In2AlPAs2 [#6], +1% [001] uniaxial strain by PBEsol → mh* (harmonic average over directions) 0.082 m₀, energy difference ΔE with respect to the unstrained lattice 0.824 meV/atom, uniaxial stress (tension positive) 1.050 GPa
Ag3HfF7 [#8], uniaxial strain ∥ [100]: +2.4%, transverse dimensions constant by PBEsol (remark: doubtful) → mh* (harmonic average over directions) 5.644 m₀
GaAl3P3As [#160] by PBEsol → mh* (harmonic average over directions) 0.283 m₀, VRH shear modulus G 45.46 GPa, isotropic Young's modulus in the Voigt–Reuss–Hill (VRH) scheme 115.2 GPa, second-order elastic constant C11 151.6 GPa, second-order elastic constant C12 52.38 GPa
AgTaO3 [Pm-3m], on the lattice of KTaO3 by LDA → mh* (harmonic average over directions) 1.617 m₀, VRH shear modulus G 88.95 GPa, isotropic Young's modulus in the Voigt–Reuss–Hill (VRH) scheme 234.0 GPa, second-order elastic constant C11 438.1 GPa, second-order elastic constant C12 98.23 GPa
Ba2SrMgS4 [#10] by LDA → mh* (harmonic average over directions) 0.461 m₀
KIBr [#8] by HISS (remark: doubtful) → mh* (harmonic average over directions) 0.275 m₀
Cs2SrZn2S4 [#12] by PBEsol (remark: doubtful) → mh* (harmonic average over directions) 0.814 m₀
C14H10 [#4], at 1 GPa by r2SCAN+rVV10 → mh* (harmonic average over directions) 1.892 m₀
Ga5Al3Se7S [P3m1], at 2 GPa by r2SCAN+D3(BJ) → mh* (harmonic average over directions) 0.460 m₀
ZrMo2O8 [#164] by TM → mh* (harmonic average over directions) 3.225 m₀
wurtzite BeSe [P63mc] by r²SCAN → mh* (harmonic average over directions) 0.461 m₀
CdZn6Se7 [R3m] by PBEsol → mh* (harmonic average over directions) 0.336 m₀, VRH shear modulus G 25.93 GPa, isotropic Young's modulus in the Voigt–Reuss–Hill (VRH) scheme 68.34 GPa, second-order elastic constant C11 102.4 GPa, second-order elastic constant C12 43.97 GPa
La5AgSe8 [I-4] by BEEF-vdW → mh* (harmonic average over directions) 1.275 m₀
C14H4S12 [P-1], +1% uniaxial strain along [010] by r2SCAN+D3(BJ) → mh* (harmonic average over directions) 1.853 m₀, energy difference ΔE with respect to the unstrained lattice 0.105 meV/atom, uniaxial stress (tension positive) 0.178 GPa
Ca2SnO4 [#55], (010) plane strained biaxially by -1.5% by r²SCAN (remark: doubtful) → mh* (harmonic average over directions) 3.725 m₀
NaS [Cmce], +0.75% shear strain between [100] and [010] by GLLB-SC → mh* (harmonic average over directions) 1.778 m₀
La2SnCl2 [R-3m] by optPBE-vdW (remark: doubtful: the gap is so narrow that the bands may be inverted) → mh* (harmonic average over directions) 0.685 m₀
La3CuPbS7 [#173] by PBEsol → mh* (harmonic average over directions) 1.078 m₀, VRH shear modulus G 29.11 GPa, isotropic Young's modulus in the Voigt–Reuss–Hill (VRH) scheme 75.10 GPa, second-order elastic constant C11 107.5 GPa, second-order elastic constant C12 37.57 GPa
C4H6N2Se3 [#14], with the lattice vectors of C4H6N2S3 by r2SCAN+D3(BJ) (remark: doubtful) → mh* (harmonic average over directions) 2.536 m₀
LaTlTe2 [R-3m] by WC → mh* (harmonic average over directions) 0.291 m₀
C9Cl5N [#2] by rVV10 → mh* (harmonic average over directions) 2.219 m₀, VRH shear modulus G 6.30 GPa, isotropic Young's modulus in the Voigt–Reuss–Hill (VRH) scheme 16.51 GPa, Poisson's ratio from the Hill-averaged bulk and shear moduli 0.311
Ca2HgO2Br2 [#12] by MS2 → mh* (harmonic average over directions) 1.165 m₀
C6H4BBrO2 [#15], (001) in-plane biaxial strain of -2.25%, no out-of-plane cell relaxation by HSE06+D3 (remark: doubtful) → mh* (harmonic average over directions) 2.998 m₀
TlNO2 [P3121] by PBEsol → mh* (harmonic average over directions) 1.312 m₀
Y4C3 [#220] by r²SCAN → mh* (harmonic average over directions) 0.224 m₀
Ag2CdSiSe4 [I-42m] by r²SCAN → mh* (harmonic average over directions) 0.746 m₀, VRH shear modulus G 14.48 GPa, isotropic Young's modulus in the Voigt–Reuss–Hill (VRH) scheme 39.93 GPa, second-order elastic constant C11 67.89 GPa, second-order elastic constant C12 49.30 GPa
YScTl2Se4 [#10] by PBEsol → mh* (harmonic average over directions) 0.219 m₀, VRH shear modulus G 27.37 GPa, isotropic Young's modulus in the Voigt–Reuss–Hill (VRH) scheme 68.78 GPa, Poisson's ratio from the Hill-averaged bulk and shear moduli 0.256, polycrystalline longitudinal sound velocity 3.519 km s⁻¹
wolframite-type InTaO4, (001) plane strained biaxially by +1% by PBEsol → mh* (harmonic average over directions) 1.990 m₀, energy difference ΔE with respect to the unstrained lattice 1.926 meV/atom, mean biaxial stress (tension positive) 2.781 GPa
NaF5 [#141] by r2SCAN+D3(BJ) → mh* (harmonic average over directions) 0.588 m₀
orthorhombic tridymite (SiO2) [#20], -2% [100] uniaxial strain by HSE06 (remark: doubtful) → mh* (harmonic average over directions) 2.705 m₀
C2N2Te [Cmce], at 3 GPa by r2SCAN+D3(BJ) → mh* (harmonic average over directions) 0.953 m₀
C4H6N4O3Se2 [P-1] by r2SCAN+D3(BJ)-ATM (remark: doubtful) → mh* (harmonic average over directions) 6.056 m₀